HfZrTaTiO8 in P2 / optPBE-vdW / density of states within about 0.4 eV of the Fermi level: 0.309 states/eV per atom / spin polarisation near the Fermi level: 67.24 % / largest spin moment on one atom: 0.760 μB
Ni2As(111) slab in Fm-3m, 6.2 Å thick layer / PBEsol / work function: 4.53 eV
Pd3Cu5Co in Imm2 / MACE-MPA-0 (machine-learned potential) / shear modulus (Hill average): 49.42 GPa / Young's modulus (Hill average): 132.9 GPa / highest zone-centre vibration of the computed cell: 205.6 cm⁻¹ / energy of mixing from CoPd8 and CoCu8 in the I4/mmm structure: -77.12 meV/atom / Poisson's ratio (Hill average): 0.345 / longitudinal speed of sound in a polycrystal: 4.634 km/s
Au3Al2 in Pnma, Cu substituting for Au (next to 6 Al and 4 Au), 1 in 24 / HSE06 / substitution energy: 0.61 eV
Al2ZrSi in I4/mmm / PBEsol / density of states within about 0.4 eV of the Fermi level: 0.367 states/eV per atom
WCu4Al3 in P4/mmm, (110) surface, 3.9 Å film / EAM (force field) / surface energy: 1.60 J/m2
ZrSe2I2 in C2/m, nanosheet, 3-layer / rVV10 / ionization potential: 5.79 eV
GaNi2La(10-10) slab in P63/mmc, 3.6 Å thick layer / r2SCAN+rVV10 / work function: 3.09 eV